Calculated properties

Crystal  Symmetry  Functional  Remark  Energy of mixing from BaMnAl3 and BaMnIn3 in the Pm-3m structure [meV/atom]
BaMnAlIn₂  P4/mmm  PBEsol  doubtful: the cell and its end members may not have kept one structure  24.46